Calculated properties

Formula, Space group, System, Functional, Calculated E_g [eV], experiment
MnScCl5, "C2/c, monoclinic", up-up-down-down antiferromagnetic order, HSE06, 4.5, -
Y2ZnGeN4, "I-42m, tetragonal", -, HSE06, 1.9, -
Au2Rh6Hf, "Immm, orthorhombic", -, LDA, 0.0, -
C6H4Br2O2Se, Pc, at 2 GPa, DD-r2SCANH, 5.0, -
ZnCu2Ba2O2S2, "I4/mmm, tetragonal", -, r2SCAN0, 3.0, -
ordered Cu2SnSe0.5S0.5Te2, "Cm, monoclinic", -, LDA, 0.0, -
Sc2AsSb, P4/mmm, -, revTPSS, 0.0, -
SrLi2Hg2P2, "R-3m, rhombohedral", -, rSCAN, 0.0, -
ordered Ga2SiTe0.5Se0.5, "I-4, tetragonal", at 2 GPa, r2SCAN, 1.0, -
Ir2V3Zr3, "Pmm2, orthorhombic", -, HSE06, 0.0, -
NpN, Fm-3m, -, LDA, 0.0, "band gap = 0 eV (NaCl type, metallic, no gap)"
Ca2Ga2O5, Ima2, -2% biaxial strain in the (001) plane, HSEsol, 4.2, -
BiInPd3Ni, "P3m1, trigonal", -, HSE06, 0.0, -
wurtzite AlSb, -, -, HSE06, 1.5, "AlSb (phase not stated): band gap = 1.68 eV (4 K, indirect)"
Y4P3Bi, "Pm-3m, cubic", -, MS2, 0.0, -
In2Ca6O, "Fm-3m, cubic", (110)-plane biaxial strain: +1%, r2SCAN+D3(BJ)-ATM, 0.0, -